Calculated properties

With G0W0 with spin-orbit coupling, we obtain for Sr4GeTe2 [I-42d] a calculated band gap E_g of 1.72 eV.

With DFT (r2SCAN), we obtain for ZrMnAu2 [C2/m] a volume per atom of 17.8 Å³/atom.

With DD-r2SCANH, we obtain for CaC2-III a calculated band gap E_g of 4.63 eV.

With r2SCAN+rVV10, we obtain for Cu3SF [P-62c] a net magnetic moment μ of 0.00 μ_B/atom.

Calculations on BaAg2MnO6 [Pnma] with DFT (r2SCAN) yield a net magnetic moment μ of 0.00 μ_B/atom.

Calculations on CuCo2Se2 [P-4m2] with DFT (r2SCAN) yield a calculated density of 6.46 g cm⁻³, a ΔE vs. competing phases of 199 meV per atom, an atomization energy per atom of 3.73 eV atom⁻¹ and a DOS at E_F of 0.55 per eV per atom.

Calculations on GdFe3Si2 [P63/mmc] with DFT (r2SCAN) yield a calculated band gap E_g of 0.00 eV.

Calculations on TiTa2Si2N6 [R-3m] with DFT (r2SCAN) yield a bulk elastic modulus of 130 GPa.

Calculations on Ti3NbFe6Sb4 [Cmm2] with DFT (r2SCAN) (remark: the magnetic order is undecided) yield a net magnetic moment μ of 0.18 μ_B/atom.

Calculations on the (010) face of PtHg [C2/m] with DFT (r2SCAN) yield a workfunction of 4.84 eV.

Calculations on Be4Ga2Ge3SiN10 [P21] with r2SCANh yield a formation enthalpy of -0.86 eV atom⁻¹.

Calculations on MoIrAl3 [Fm-3m] with DFT (r2SCAN) (remark: the magnetic order is undecided) yield a largest site-resolved magnetic moment of 0.90 μB, a saturation magnetisation μ_0M_s of 0.18 T, an absolute value of the spin polarization at E_F of 17 % and a lowest energy among non-FM spin configurations, referenced to FM of 1 meV per magnetic atom.